crystal  functional  remark  result
coherent epitaxial Pd film on Au(111)  r2SCAN+rVV10  this method missed its lab check on wetting  Eb(1 ML) = (E_slab + N E_atom − EML/slab)/N 4.19 eV; energy per atom for the first ML to go subsurface, under the outermost substrate layer -0.41 eV
coherent epitaxial Co film on Pd(100)  r2SCAN+rVV10  this method missed its lab check on wetting; the slab's magnetism may be an artefact  Eb(1 ML) = (E_slab + N E_atom − EML/slab)/N 4.60 eV; energy per atom for the first ML to go subsurface, under the outermost substrate layer -0.53 eV
pseudomorphic Co on Ir(110)  r2SCAN+rVV10  this method missed its lab check on wetting  Eb(1 ML) = (E_slab + N E_atom − EML/slab)/N 5.44 eV; energy per atom for the first ML to go subsurface, under the outermost substrate layer 0.61 eV
coherent epitaxial Co film on Rh(111)  r2SCAN+rVV10  this method missed its lab check on wetting; the slab's magnetism may be an artefact  Eb(1 ML) = (E_slab + N E_atom − EML/slab)/N 4.78 eV; energy per atom for the first ML to go subsurface, under the outermost substrate layer -0.30 eV
coherent epitaxial Pt film on Al(111)  DFT-PBEsol  the same calculation in r2SCAN+rVV10 missed its lab check on wetting; the program warned about an electronic state  Eb(1 ML) = (E_slab + N E_atom − EML/slab)/N 7.23 eV
coherent epitaxial Co film on Fe(100)  r2SCAN+rVV10  this method missed its lab check on wetting  Eb(1 ML) = (E_slab + N E_atom − EML/slab)/N 4.94 eV; energy per atom for the first ML to go subsurface, under the outermost substrate layer -0.32 eV
pseudomorphic Pt on V(110)  rev-vdW-DF2  the same calculation in r2SCAN+rVV10 missed its lab check on wetting; the program warned about an electronic state  Eb(1 ML) = (E_slab + N E_atom − EML/slab)/N 6.91 eV
coherent epitaxial V film on Ir(110)  DFT-PBEsol  the same calculation in r2SCAN+rVV10 missed its lab check on wetting; the program warned about an electronic state  Eb(1 ML) = (E_slab + N E_atom − EML/slab)/N 7.08 eV
pseudomorphic Nb on Pd(110)  DFT-PBEsol  the same calculation in r2SCAN+rVV10 missed its lab check on wetting; the program warned about an electronic state  Eb(1 ML) = (E_slab + N E_atom − EML/slab)/N 7.88 eV
coherent epitaxial Nb film on Re(0001)  rev-vdW-DF2  the same calculation in r2SCAN+rVV10 missed its lab check on wetting; the program warned about an electronic state  Eb(1 ML) = (E_slab + N E_atom − EML/slab)/N 7.29 eV
coherent epitaxial Pb layer on a one-monolayer-thick WS2 sheet  rev-vdW-DF2  the same calculation in r2SCAN+rVV10 missed its lab check on wetting; the program warned about an electronic state  Eb(1 ML) = (E_slab + N E_atom − EML/slab)/N 2.63 eV
coherently strained Pd film on bare TaC(100)  r2SCAN+rVV10  this method missed its lab check on wetting  Eb(1 ML) = (E_slab + N E_atom − EML/slab)/N 4.16 eV
pseudomorphic Nb on monolayer MoS2  DFT-PBEsol  the same calculation in r2SCAN+rVV10 missed its lab check on wetting; the program warned about an electronic state  Eb(1 ML) = (E_slab + N E_atom − EML/slab)/N 6.20 eV
pseudomorphic Co on Cu(111)  r2SCAN+rVV10 in VASP  this method missed its lab check on wetting  Eb(1 ML) = (E_slab + N E_atom − EML/slab)/N 4.47 eV; energy per atom for the first ML to go subsurface, under the outermost substrate layer -0.17 eV
pseudomorphic Pd on TiN(111), θ_O = 1 ML on the sites of the next N plane  RPBE  the same calculation in r2SCAN+rVV10 missed its lab check on wetting; an idealized termination  Eb(1 ML) = (E_slab + N E_atom − EML/slab)/N 1.83 eV
pseudomorphic V on Rh(111)  rev-vdW-DF2  the same calculation in r2SCAN+rVV10 missed its lab check on wetting; the program warned about an electronic state  Eb(1 ML) = (E_slab + N E_atom − EML/slab)/N 5.61 eV
coherent epitaxial W film on Mg(0001)  r2SCAN+rVV10 in VASP  this method missed its lab check on wetting  Eb(1 ML) = (E_slab + N E_atom − EML/slab)/N 5.03 eV; energy per atom for the first ML to go subsurface, under the outermost substrate layer -1.19 eV
coherently strained Pb film on bare TaC(100)  rev-vdW-DF2  the same calculation in r2SCAN+rVV10 missed its lab check on wetting; the program warned about an electronic state  Eb(1 ML) = (E_slab + N E_atom − EML/slab)/N 3.14 eV
coherent epitaxial Nb film on Rh(110)  rev-vdW-DF2  the same calculation in r2SCAN+rVV10 missed its lab check on wetting; the program warned about an electronic state  Eb(1 ML) = (E_slab + N E_atom − EML/slab)/N 7.95 eV
coherent epitaxial Nb film on Zr(0001)  DFT-PBEsol  the same calculation in r2SCAN+rVV10 missed its lab check on wetting; the program warned about an electronic state  Eb(1 ML) = (E_slab + N E_atom − EML/slab)/N 6.89 eV
coherent epitaxial Nb film on Al(111)  DFT-PBEsol  the same calculation in r2SCAN+rVV10 missed its lab check on wetting; the program warned about an electronic state  Eb(1 ML) = (E_slab + N E_atom − EML/slab)/N 7.02 eV
coherent epitaxial Pt film on Os(0001)  DFT-PBEsol  the same calculation in r2SCAN+rVV10 missed its lab check on wetting; the program warned about an electronic state  Eb(1 ML) = (E_slab + N E_atom − EML/slab)/N 7.08 eV
coherent epitaxial Pb film on Zr(0001)  rev-vdW-DF2  the same calculation in r2SCAN+rVV10 missed its lab check on wetting; the program warned about an electronic state  Eb(1 ML) = (E_slab + N E_atom − EML/slab)/N 3.86 eV
coherent epitaxial Ni film on Mo(110)  rev-vdW-DF2  the same calculation in r2SCAN+rVV10 missed its lab check on wetting; the program warned about an electronic state  Eb(1 ML) = (E_slab + N E_atom − EML/slab)/N 5.17 eV
coherent epitaxial Pt film on Rh(110)  rev-vdW-DF2  the same calculation in r2SCAN+rVV10 missed its lab check on wetting; the program warned about an electronic state  Eb(1 ML) = (E_slab + N E_atom − EML/slab)/N 6.23 eV
coherent epitaxial Co film on Ta(110)  r2SCAN+rVV10  this method missed its lab check on wetting  Eb(1 ML) = (E_slab + N E_atom − EML/slab)/N 4.86 eV; energy per atom for the first ML to go subsurface, under the outermost substrate layer 0.37 eV
pseudomorphic Pt on TiN(111), θ_O = 1 ML on the sites of the next N plane  rev-vdW-DF2  the same calculation in r2SCAN+rVV10 missed its lab check on wetting; the program warned about an electronic state; an idealized termination  Eb(1 ML) = (E_slab + N E_atom − EML/slab)/N 4.08 eV
coherent epitaxial Pd film on Mo(100)  RPBE  the same calculation in r2SCAN+rVV10 missed its lab check on wetting  Eb(1 ML) = (E_slab + N E_atom − EML/slab)/N 3.97 eV; energy per atom for the first ML to go subsurface, under the outermost substrate layer 1.95 eV
coherent epitaxial Nb film on Au(110)  DFT-PBEsol  the same calculation in r2SCAN+rVV10 missed its lab check on wetting; the program warned about an electronic state  Eb(1 ML) = (E_slab + N E_atom − EML/slab)/N 6.66 eV
coherent epitaxial Pt film on Ir(110)  rev-vdW-DF2  the same calculation in r2SCAN+rVV10 missed its lab check on wetting; the program warned about an electronic state  Eb(1 ML) = (E_slab + N E_atom − EML/slab)/N 6.43 eV
pseudomorphic Pt on Nb(110)  rev-vdW-DF2  the same calculation in r2SCAN+rVV10 missed its lab check on wetting; the program warned about an electronic state  Eb(1 ML) = (E_slab + N E_atom − EML/slab)/N 6.98 eV
pseudomorphic Pb on W(100)  DFT-PBEsol  the same calculation in r2SCAN+rVV10 missed its lab check on wetting; the program warned about an electronic state  Eb(1 ML) = (E_slab + N E_atom − EML/slab)/N 4.69 eV